Calculated properties

- isolated Ag_ad on Cu(111) (biaxial tension, ε = 3%): DFT (PBEsol) (remark: not checked against measurements) hopping diffusion barrier E<sub>hop</sub> along the lowest-barrier direction 0.053 eV